First-principles data

Calculations on FeCo14Ga in Cmmm, orthorhombic with DFT (r2SCAN) yield a formation energy from the elements of -0.05 eV per atom.